LC-ωPBE-D3(BJ)/SMD//B3LYP-D4 gives the solution-phase process HF + [SiF3(SiH2BH3)]⁻ → SiF4 + [SiH3(BH3)]⁻ (solvent: water) (solutes in molecular (undissociated) form, 1 M in pure water, implicit solvation only) (remark: checked against only a few measurements; the continuum hydrates HF too weakly; continuum solvation is poor at so high a charge) a Δ_rG(25 °C) of -93.1 kJ mol⁻¹.

HSE06 hybrid DFT predicts that a Mg_Si-Si_N pair in beta-Si3N4 (charge -2, spin 1/2, on the N site with 3 Si at a mean 1.74 Å, about Cs symmetry, nucleus: Si with 4 N at 1.75 to 1.76 Å, 2.83 Å from the atom with the most spin) has an integrated spin magnetization in the atom's Voronoi volume of 0.029 electrons, a spin-up minus spin-down s occupation in the atom's PAW sphere of -0.001 electrons and a N_d↑ − N_d↓ in the atom's PAW sphere of 0.005 electrons.

rev-vdW-DF2 predicts that the reaction Ni(dmap)* → Ni* + dmap* on Ni/Si-terminated NiSi(010) (axes b < a < c) (dmap: 1-dimethylamino-2-propoxide) (remark: this method missed its lab check) has an activation barrier relative to the adsorbed reactant of 0.70 eV.

HSE06 on r2SCAN geometries predicts that an O atom (bonded to 2 In and 2 Zn; 2.67 Å from the defect) at an O vacancy (charge 0; the missing O was bonded to 4 Zn; nearest metals Zn at 1.6 Å, Zn at 1.7 Å, Zn at 1.8 Å, Zn at 2.4 Å and Zn at 3.4 Å) in amorphous indium-zinc oxide (1:2 In:Zn) (remark: such values missed their lab check; a learned potential made the glass) has an oxygen-17 quadrupolar coupling C_Q of -1.89 MHz.

r2SCAN+rVV10 predicts that the reaction Zr-O + H2 → Zr-H + H-O of one molecule with one Zr-O bond in vitreous Zr2Al2O7 (reaction at the bond whose TS lies lowest of those examined) (remark: barely checked against measurements; a learned potential made the glass; probably about 0.2 eV too low, to judge by coupled cluster on molecules; the search is unsure in glasses with a metal) has an activation barrier ΔE‡ referenced to the molecule's most stable precursor state at the bond of 0.39 eV.

r2SCAN meta-GGA predicts that an O atom (bonded to 4 In; 2.95 Å from the defect) at interstitial H (charge +1; as a hydroxyl; nearest metals Zn at 2.3 Å, Zn at 2.5 Å, In at 2.6 Å, In at 2.8 Å and In at 2.8 Å) in a-In–Ga–Zn–O with cation ratio In:Ga:Zn = 3:1:1 (remark: such values missed their lab check; a learned potential made the glass; includes a lasting rearrangement of the glass) has an oxygen-17 quadrupolar coupling C_Q of 1.89 MHz and an asymmetry parameter of the nuclear quadrupole interaction of 0.21.

HSE06 hybrid DFT predicts that an Y_Hf-H_i pair in monoclinic HfO2 [P2_1/c, #14] (total magnetization (μB): 1 for q = -1, 0 for q = -2, metastable minimum for q = -1) (remark: one charge is never the lowest (negative U); the pair isn't bound at some charges; the host also self-traps holes; such values missed their lab check) has a luminescence band width at 0 K for capture of a hole by the defect with charge -2 of 0.53 eV.

HSE06 hybrid DFT gives the Cr_Sn defect in tetragonal rutile SnO2 (charge +2, spin 1, about C2v symmetry, nucleus: Sn with 6 O at 2.02 to 2.24 Å, 3.58 Å from the atom with the most spin, mean of 2 alike) (remark: the isotropic part lacks core polarization) an a_iso(¹¹⁹Sn) of -27.1 MHz and an A_dip(¹¹⁹Sn) (A∥ = A_iso + 2A_dip) of -0.85 MHz.

DD-RSH-CAM gives Re on Sr's site in cubic SrTiO3 [Pm-3m] (remark: an unsure finite-size correction) a ZPL energy for electron capture by the +5 charge state of 2.53 eV, a reorganization energy for electron capture by the q = +5 defect of 1.19 eV, a mean phonon energy ħω for electron capture at q = +5 of 82 meV, a Huang–Rhys factor S (lower bound, electron capture, q = +5) of 14.5, a classical energy barrier to non-radiative electron capture by the defect in charge state +5 of 0.38 eV and an emission maximum assuming radiative electron capture by a center of charge +5 of 1.34 eV.

rev-vdW-DF2 predicts that the band of the O-H stretch of hydrogen-bonded OH bonded to Hf and Si (one mode per cell) at the reacting site before the step O-HfI3* + H2O → O-HfI2(OH)* + HI (earlier: HfI4 binds at O-H and loses I as HI) on alpha-cristobalite SiO2 (101) surface carrying 4.9 × 10¹⁴ single silanols/cm² (1.6 nm² per periodic cell) (remark: such values missed their lab check in r2SCAN+rVV10) has a harmonic vibrational wavenumber ν̃ of 3341 cm-1.

HSE06 hybrid DFT gives a Fe_Ga-Li_Ga pair in β-Ga2O3 [C2/m, #12] (charge -1, spin 2, on the Ga site with 4 O at a mean 1.84 Å and the Ga site with 6 O at a mean 2.00 Å, about C1 symmetry, nucleus: Fe with 6 O at 1.70 to 2.12 Å, part of the defect and with the most spin) (remark: transition-metal guests' couplings missed their lab check; the orbital term is left out, and may be large) an A_iso(⁵⁷Fe) of -19.6 MHz and an anisotropic ⁵⁷Fe hyperfine coupling constant b (A∥ = a + 2b) of -4.25 MHz.

r2SCAN meta-GGA predicts that Ge on Zr's site next to Ti on Zr's site in monoclinic ZrO2 [P21/c] (charge -2) (remark: such values missed their lab check) has an initial-state chemical shift of the oxygen 1s binding energy for one atom 4.4 Å from the centre of the defect, referenced to the perfect lattice of -0.57 eV and an initial-state chemical shift of the oxygen 1s binding energy for one atom 6.1 Å from the centre of the defect, referenced to the perfect lattice of -0.42 eV.

HSE06 on r2SCAN geometries gives an Ru atom inserted into amorphous La2Hf2O7 (charge state q = +1, arithmetic mean over cells) (remark: not checked against measurements; a learned potential made the glass; a lower path may be missing) an activation barrier for moving 10 Å from the ground-state site of 2.27 eV.

TASK on r2SCAN+rVV10 geometries predicts that a shorted FeCAP made of (001)-oriented Pca21 Hf0.5Zr0.5O2 and Mo(110) electrodes (8 cation planes thick, ordered alloy, bcc Mo strained to fit the film, abrupt single-domain model, polarization counted from cubic fluorite, with Sr in place of all the outermost cations and 1 O removed for each outermost cation at its top interface, polarized toward the top interface) (remark: the same calculation in HSE06 missed its lab check; the film became distorted at an interface) has a φ_Bn at the interface where P points from the electrode into the film of 2.27 eV, an electron barrier Φ_e at the interface with positive bound polarization charge of 2.86 eV, a Φ_p (P pointing away from the interface) of 3.10 eV and a φ_Bp at the interface where P points from the film into the electrode of 2.52 eV.

r2SCAN with half a core hole predicts that an O atom (neighbours In at 2.09 Å (which has 6 O), In at 2.10 Å (5 O), In at 2.11 Å (6 O)) in a-InGaZnO4 cooled at a rate of 3 × 10¹² K/s (sample 8, generated by quenching, no defect introduced, smeared by 1 eV, energy axis anchored to the peak position measured for ZnO) (remark: not checked against measurements; a learned potential made the glass) has an O K-edge absorption cross section at the 1st of 3 peaks of 1.30 Mb, a cross section at the 2nd of 3 maxima in the O K-edge NEXAFS of 1.08 Mb and an O K-edge absorption cross section at the 3rd of 3 peaks of 0.42 Mb.

r2SCAN+rVV10 predicts that the band of the symmetric W-C stretch of C bonded to O and W (one mode per cell) at the reacting site after the step W(CO)6 → W(CO)5* + CO* on clean Ru(0001) surface (1.0 nm² per periodic cell) (remark: the product may have lower forms) has an avg. bond length (stretching bonds) of 2.028 angstrom, a longitudinal interatomic force constant (Cartesian IFC) of the bond of 9.0 eV/Å² and a portion of the band attributable to the stated motion of 66 %.

ωB97M-V//r2SCAN+rVV10 gives the ligand transfer F* + HBr → Br* + HF, which hands Br to a top Hf atom (originally bonded to 6 F) on HfF4(100) surface (1.52 nm² slab cell) (remark: not checked against measurements) a relative energy of the most stable bound configuration found, referenced to the separated reactants of -0.69 eV and a ΔE (most strongly bound state found → separated products) of 0.92 eV.

PBEsol on HSE06 geometries gives a N_O-N_O pair in MgO (charge +3, spin 1/2, about C2v symmetry, nucleus: O with 6 Mg at 2.09 to 2.12 Å, 2.83 Å from the atom with the most spin) an isotropic hyperfine parameter a for ¹⁷O of 0.58 MHz, an anisotropic part b of the ¹⁷O hyperfine interaction (A∥ = a_iso + 2b) of 0.11 MHz, a ¹⁷O nuclear quadrupole coupling e²Qq/h of -0.42 MHz and an integrated spin magnetization in the atom's Voronoi volume of -0.001 electrons.

RPBE on r2SCAN geometries predicts that diffusion of interstitial vanadium in Ta2N [P-31m, #162] (remark: not checked against measurements) has a barrier to migration parallel to the (001) plane of 0.81 eV, a migration energy for three-dimensional diffusion of 0.93 eV and a highest saddle-point energy along the V diffusion path relative to bulk V of 7.11 eV.

rev-vdW-DF2 predicts that Al(CH3CH(CH2)CH3)Cp adsorbed on Al/Ru-terminated RuAl(110) (remark: this method missed its lab check; an adsorbate's ring lies on the surface, and has nearly left its metal; some starts fell apart, so it may be short-lived) has a formation energy (reference species: Al(s), CH4(g), H2(g)) of 5.47 eV.

rev-vdW-DF2 gives the elementary step Al(CH3)2Cl* → Al(CH3)Cl* + CH3* on CoAl(110) (Al/Co termination) precovered with 6.6 Cl per nm² (slab cell with a surface area of 0.91 nm²) (remark: this method missed its lab check on clean surfaces' barriers; the program warned about an electronic state; the layer rearranges into a higher form than its reference, and a lower one may exist; any barrier to entering the layer is left out) a transition-state energy referenced to the vapor-phase reactant of -0.02 eV.

BEEF-vdW on rev-vdW-DF2 geometries predicts that an ordered monolayer of the carboxylic acid C12H22O2 (R-COOH → RCOO* + ½ H2, R = undec-10-enyl) on bare Rh(111) surface (surface density 4.6 molecules per nm², 2 in each cell) (remark: this kind of calculation missed its lab check; such changes were mostly too negative) has a WF shift vs. uncoated substrate of -1.09 eV.

harmonic transition-state theory on r2SCAN+rVV10//rev-vdW-DF2 predicts that the reaction Sc(Me-amd)3* → Sc(CH3NC(CH3)NCH2)(Me-amd)2* + H* on Al/Sc-terminated Al3Sc(111) precovered with 10.3 Sc per nm² (2.03 nm² cell, Me-amd: N,N'-dimethylacetamidinate) (remark: the same calculation in rev-vdW-DF2 missed its lab check on clean surfaces' barriers; the surface itself rearranges; the barrier may be too high, as the path starts above the reactants' lowest state; may be too fast, as any rise to the separated fragments isn't counted) has a lg(k_fwd/s⁻¹) at 200 °C of 8.6, a lg(k_fwd/s⁻¹) at 300 °C of 9.3 and a lg(k_fwd/s⁻¹) at 400 °C of 9.9.

r2SCAN+rVV10 gives 180° domain wall on (100) in ferroelectric orthorhombic Pca2_1 HfO2 with Ce substituted for Hf at the wall (tetragonal sense reversed at the wall, polar layers in step, q = 0, defect at (0, 0, 0) of the non-polar parent cell, 51 Å²/defect of wall, moving wall with O passing the cation plane) (remark: not checked against measurements) a ΔE‡ of the domain-wall step through the defect, easier direction of 0.007 eV, an energy barrier for the domain wall to step through the defect in the harder direction of 0.259 eV, an overall migration barrier of the domain wall past the defect in the easier direction of 0.388 eV, a highest overall energy barrier for domain-wall motion past the defect in the harder direction of 0.430 eV and a domain-wall propagation barrier in the absence of the defect, at equal wall area of 0.097 eV.